- alpha-Al₂O₃ (#167), vacancy-carbon pair (V_{Al}–C_{Al}), charge +3, spin 5/2, about C1 symmetry, nucleus: O with 3 Al at 1.89 to 2.00 Å, with the most spin, mean of 3 alike: HSE06 hybrid DFT isotropic ¹⁷O hyperfine coupling a -11.0 MHz, axial ¹⁷O hyperfine coupling b (A∥ = a + 2b) -24.0 MHz, quadrupole coupling eQVzz/h of ¹⁷O -12.3 MHz, field-gradient asymmetry η 0.13, net spin on the atom (in its Voronoi cell) 0.792 electrons, net s spin on the atom (in its PAW sphere) 0.013 electrons
- amorphous oxide of In and Zn in the atomic ratio 2:1, In atom (bonded to 5 O; 3.16 Å from the defect) at an O vacancy holding one H (charge -1; as H on metal; the missing O was bonded to 3 In and 1 Zn; nearest metals In at 1.8 Å, In at 2.0 Å, Zn at 2.1 Å, In at 3.2 Å and In at 3.4 Å): r2SCAN meta-GGA (remark: such values missed their lab check, which had only other elements; a learned potential made the glass; it may ionize in a larger cell; metals trap two of the electrons, and in HSE06 such forms are almost never as stable as charge +1; includes a lasting rearrangement of the glass; the sign means little, as η is near 1) quadrupole coupling C_Q of ¹¹⁵In -321 MHz, field-gradient asymmetry η 0.99
- bare β-Ga2O3(010), reaction Ga* + BBr3(g) → [1 B in Ga's place]* + GaBr3(g) at a top Ga atom (originally bonded to 3 O), 1.37 nm² cell: ωB97M-V//r2SCAN+rVV10 (remark: not checked against measurements; the surface is metastable, as it has a lower form) reaction energy of the conversion -3.20 eV
- gas-phase ion-pair formation e⁻ + tBu-amd → (CH3)2CNC(CH3)NC(CH3)3⁺ + CH3⁻ + e⁻, parent molecule: the neutral radical of the N,N'-di-tert-butylacetamidinato ligand: r2SCAN-D4//ωB97X-D3(BJ) (remark: not checked against measurements) thermochemical threshold energy at 0 K 8.10 eV
- aqueous conversion of [Zn(HO2)2(H2O)3] (trigonal bipyramidal, singlet, ligand bound by 2 O, protonated at O ×2) to [Zn(HO2)2(H2O)2] (tetrahedral, singlet, ligand bound by 2 O, protonated at O ×2), balanced by liquid water; ligand, in any protonation state: peroxide: LC-ωPBE-D3(BJ)/SMD//B3LYP-D4 with no outer waters (remark: not checked against measurements) standard Gibbs energy change at 25 °C -4.0 kJ/mol
- gas-phase abstraction Ru(C2H5)Cp(CO)2 + CH3 → Ru(CH3CH)Cp(CO)2 + CH4: PW6B95-D3(BJ)//ωB97X-D3(BJ) (remark: the same calculation in ωB97M-V missed its lab check on transition metals' reaction enthalpies) reaction enthalpy at 298 K -39.9 kJ/mol
- the gas-phase dissociative electron attachment e⁻ + AlPhCl2 → AlPhCl⁻ + Cl: CCSD(T)//ωB97X-D3(BJ) (remark: not checked against measurements) thermochemical threshold energy at 0 K 3.29 eV
- TiF4 adsorbed on TiN(111), with a full layer of NH in the places of the next N, coverage 1.08 per nm², intact: rev-vdW-DF2 (remark: an idealized termination) shortest bond from adsorbate Ti to surface N 1.99 Å
- an extra Sr atom in fluorosilicate glass (SiOF) with 7% F, mean over cells' lowest sites: HSE06 on r2SCAN geometries (remark: not checked against measurements; the glass is a bond-switching model) transition level above valence band (+2/0) 5.07 eV
- gaseous tris(methylcyclopentadienyl)scandium (Sc(MeCp)3), C atom (bonded to H, 2 C and Sc; C-C 1.41 Å, C-Sc 2.67 Å; one of 6 alike), free molecule: r2SCAN ΔSCF on r2SCAN+rVV10 geometries (remark: its lab check passed, but lacked some of these elements) core-level C 1s binding energy (from the vacuum level, calibrated to one measured line) 289.20 eV, core-level C 1s binding-energy shift (relative to C bonded to 4 H in gaseous CH4) -1.64 eV, initial-state part of the C 1s shift (relative to C bonded to 4 H in gaseous CH4) 0.27 eV, final-state (screening) part of the C 1s shift (relative to C bonded to 4 H in gaseous CH4) -1.91 eV
- dissociation of RhCl(PF₃)₂⁺ into RhCl(PF₃) and PF₃⁺ in the gas phase: ωB97M-V//ωB97X-D3(BJ) (remark: not checked against measurements; a ground state's spin is unsure) dissociation energy at 0 K 4.36 eV
- bixbyite In2O3 (Ia-3), vacancy of In, charge +1, spin 1, on the In site with 6 O at a mean 2.19 Å, about C1 symmetry, nucleus: In with 6 O at 2.07 to 2.29 Å, 2.29 Å from the atom with the most spin: DD-PBE0 on HSE06 geometries (remark: a lower, rearranged state exists; the state is in doubt; the sign means little, as η is near 1) quadrupole coupling eQVzz/h of ¹¹⁵In 142 MHz
- cleavage of hydrogen from surface-bound CHC, with C2 and H both staying adsorbed, on Mo₅Si₃(110) terminated by silicon: r2SCAN+rVV10//rev-vdW-DF2 (remark: not checked against measurements) reaction energy (each species adsorbed separately) 0.91 eV
- amorphous SiO₂ with 4.1 OH/nm², MoF6 adsorbed on a full inhibitor layer of ethanol (bound by EtOH + OH* → C2H5O* + H2O; 3.4 per nm²), surface cell area 1.45 nm²: r2SCAN+rVV10 (remark: not checked against measurements; one patch of a glass that a learned potential made; the slab has a lower form) molecular adsorption energy (negative if bound) -0.42 eV
- Cl-passivated Si(001)-(2×1) with rebonded SB step edges, reaction SiH4(g) + Cl* → H* + SiH3Cl(g) (exchange with a surface group; the two bonds swap partners) at a surface Si atom that is rebonded to a step, 4.73 nm² supercell: transition-state theory on RPBE//r2SCAN+rVV10 (remark: not checked against measurements) log10 of the rate of crossing the barrier in s⁻¹ (from the gas at 1 Torr, per free site, 400 °C) -12.9, log10 of the rate of crossing the barrier in s⁻¹ (from the gas at 1 Torr, per free site, 600 °C) -9.1, log10 of the rate of crossing the barrier in s⁻¹ (from the gas at 1 Torr, per free site, 800 °C) -6.8, log10 of the rate of crossing the barrier in s⁻¹ (from the gas at 1 Torr, per free site, 1000 °C) -5.1
- Mo1 Sn2 (#180), relaxed using the r2SCAN functional: LAK + Boltzmann transport with a constant mean free path (remark: not checked against measurements) transverse orbital magnetoresistance Δρ/ρ (averaged over three axes, with field times mean free path at 100 T nm) 2.4 %, transverse orbital magnetoresistance Δρ/ρ (averaged over three axes, with field times mean free path at 1000 T nm) 75 %, longitudinal orbital magnetoresistance Δρ/ρ (averaged over three axes, with field times mean free path at 100 T nm) 0.98 %, longitudinal orbital magnetoresistance Δρ/ρ (averaged over three axes, with field times mean free path at 1000 T nm) 20 %